Simulation summary

[r2SCAN shifted to the HSE06 gap] triclinic Cs2(O2)F6 in P1: long-wavelength refractive index = 1.81, high-frequency dielectric constant = 3.28, n(589 nm) = 1.99, static electronic birefringence = 0.643, Δn(589 nm) = 0.865, ν_d = 4.6